{"compound": "As1 Cd1 Ge1 P1", "space_group": "#5", "system": "substitutional aluminum on the germanium site, substitution level 1/10", "method": "HSE06", "calculated widest gap near the Fermi level [eV]": 1.094, "calculated gap between filled and empty levels [eV]": 0.000}
{"compound": "sodium niobate", "space_group": "#221", "expt.": "a = 3.9 Å (perovskite, cubic perovskite cell); NaNbO3 (Pbcm): density = 4.57 g/cm³ (theoretical (X-ray) density)", "method": "HSE06", "lattice constant a [Å]": 3.930, "density [g/cm³]": 4.484, "mean distance to the nearest neighbour [Å]": 2.128, "mean distance from Na to its 12 nearest neighbours [Å]": 2.779}
{"compound": "cubic double perovskite strontium aluminum niobate", "system": "substitutional iridium on the niobium site, substitution level 1/4", "method": "r2SCAN", "calculated widest gap near the Fermi level [eV]": 2.186, "calculated gap between filled and empty levels [eV]": 0.000}
{"compound": "Ag2 Al1 B1 Se4", "space_group": "#82", "system": "substitutional bromine on the selenium site, substitution level 1/16", "method": "LDA", "remark": "doubtful: the moment doesn't fit the electron count, so bands are partly filled on this k-mesh", "net spin moment of the cell [μB]": 0.766, "largest spin moment on one atom [μB]": 0.129}
{"compound": "Mo1 S8 Ta2 Zr1", "space_group": "#25", "system": "neutral molybdenum-on-tantalum antisite defect (site 1 of 2), cell size N_atoms = 24", "method": "PBEsol", "density of states within about 0.4 eV of the Fermi level [states/eV per atom]": 0.536, "net spin moment of the cell [μB]": 0.000, "largest spin moment on one atom [μB]": 0.000}
{"compound": "Ca2 Cu1 Ir1 N1", "space_group": "#123", "system": "substitutional tin on the iridium site, substitution level 1/6", "method": "PBEsol", "substitution energy [eV]": 1.8}
{"compound": "BaPd2Sb2", "space_group": "P4/nmm", "system": "(100) surface, 9.4 Å film", "method": "r2SCAN+SOC", "density of states within about 0.2 eV of the Fermi level [states/eV per atom]": 0.512}
{"compound": "Hf1 Ni8 Y3", "space_group": "#160", "system": "neutral yttrium vacancy defect (next to 12 Ni and 4 Y), cell size N_atoms = 36", "method": "HSE06", "density of states within about 0.4 eV of the Fermi level [states/eV per atom]": 0.478}